First-principles data

Li14P2N6O3 [P-3] / HSE06@PBE / calculated lowest direct bandgap: 5.323 eV
SnCr₃O₈ [P2, no. 3] / PBEsol / cell volume per atom: 9.9 Å3/atom